* amorphous In<sub>2</sub>O<sub>3</sub> (a-In<sub>2</sub>O<sub>3</sub>), O atom (bonded to 3 In at 2.08 to 2.11 Å), quenched, defect-free, sample ID 1: LAK on r2SCAN geometries (remark: such values missed their lab check; a learned potential made the glass) quadrupole coupling C_Q of ¹⁷O 4.18 MHz
* CCHCHCC/Rh(211) adsorption system: optB88-vdW//rev-vdW-DF2 (remark: the same calculation in rev-vdW-DF2 missed its lab check) formation energy (against CH4(g) and H2(g)) 5.15 eV
* substitutional Al at the Hf site in an amorphous HfO<sub>2</sub> stack between TaN(001) electrodes with 4.8 extra O/nm², mixed N/O site (1 N, 6 O), 2.7 Å from the electrode's outermost plane at interface 1, 8.0×10¹³ cm⁻²: HSE06 (remark: one site in one model; includes a wider rearrangement of the stack; a hybrid's energy for a metal is a doubtful reference; not checked against measurements) formation energy at the electrode's Fermi level (against fcc Al and hcp Hf) 1.91 eV
* Ta [P4<sub>2</sub>/mnm, no. 136], interstitial Si atom (Si<sub>i</sub>): r2SCAN (remark: not checked against measurements) solution energy (against bulk Si) 1.16 eV
* C14 Be<sub>2</sub>W [P6<sub>3</sub>/mmc, no. 194]: r2SCAN lattice constant a 4.441 Å, lattice constant c 7.304 Å; vs measured: a = 4.44, c = 7.27 Å (MgZn2 type (C14))
* amorphous InGaZnO<sub>4</sub> (a-InGaZnO<sub>4</sub>), Zn atom (bonded to 4 O; 3.92 Å from the defect) at an O vacancy (charge 0; the missing O was bonded to 1 In and 3 Ga; nearest metals Ga at 1.8 Å, Ga at 2.3 Å, Ga at 2.3 Å, In at 2.4 Å and Ga at 3.6 Å): HSE06 on r2SCAN geometries (remark: such values missed their lab check; a learned potential made the glass; it may ionize in a larger cell) quadrupole coupling C_Q of ⁶⁷Zn 45.6 MHz
* α-cristobalite SiO<sub>2</sub>(101) with a single-silanol density of 4.9 nm⁻², reaction O-H* + SiMeCl3 → O-SiMeCl2* + HCl (first ligand exchange), lateral cell size 1.63 nm²: HSE06-D3(BJ)//r2SCAN+rVV10 (remark: not checked against measurements) adsorption energy before reaction (negative if bound) -0.59 eV, reaction energy (from the separated reactants to the separated products) -0.52 eV, reaction energy (from the separated reactants to the separated products, at the best site found) -0.64 eV, reaction energy (from the separated reactants to the adsorbed products, before desorption) -1.00 eV, desorption energy of the gaseous product 0.48 eV
* protolytic cleavage of a ligand from TaF<sub>5</sub> by CH<sub>3</sub>CH(CH<sub>3</sub>)OH yielding Ta(CH<sub>3</sub>CH(CH<sub>3</sub>)O)F<sub>4</sub> and HF in the gas phase: transition-state theory with Eckart tunneling on PW6B95-D3(BJ)//ωB97X-D3(BJ) (remark: the same calculation in ωB97M-V missed its lab check on rates; overstated, as the saddle lies below the reactants) log10 of the rate constant in cm³ molecule⁻¹ s⁻¹ (100 °C, high-pressure limit) -13.6, log10 of the rate constant in cm³ molecule⁻¹ s⁻¹ (200 °C, high-pressure limit) -13.9, log10 of the rate constant in cm³ molecule⁻¹ s⁻¹ (300 °C, high-pressure limit) -14.1, log10 of the rate constant in cm³ molecule⁻¹ s⁻¹ (400 °C, high-pressure limit) -14.2
* AlCu<sub>3</sub> [Pmmn, no. 59], Al_Cu–Cu_i defect pair, lowest-energy structure of its kind found, lattice parameters b > a: r2SCAN relaxation volume (128-site supercell) 25.3 Å³, Bader charge of the antisite Al atom 1.32 e, Bader charge of the interstitial Cu atom -0.97 e
* CH3N(CH)CHCN(CH2)CH3 adsorbed on Co(0001): RPBE//rev-vdW-DF2 (remark: the same calculation in rev-vdW-DF2 missed its lab check) formation energy (against CH4(g), NH3(g) and H2(g)) 10.02 eV
* *Ta(NH<sub>3</sub>)F<sub>2</sub> → *Ta(NH<sub>2</sub>)(HF)F on ε-TaN(10-11) (N-terminated): optB88-vdW//rev-vdW-DF2 (remark: the same calculation in rev-vdW-DF2 missed its lab check; only an estimate, as no saddle converged; further bonds break past the saddle) activation barrier from the adsorbed reactant 2.25 eV
* gas-phase reaction Co(tfac)2 → Co(tfac) + tfac, tfac: trifluoroacetylacetonato: ωB97M(2)//PBE0-D3(BJ) (remark: not checked against measurements) bond dissociation enthalpy at 298 K 427.6 kJ/mol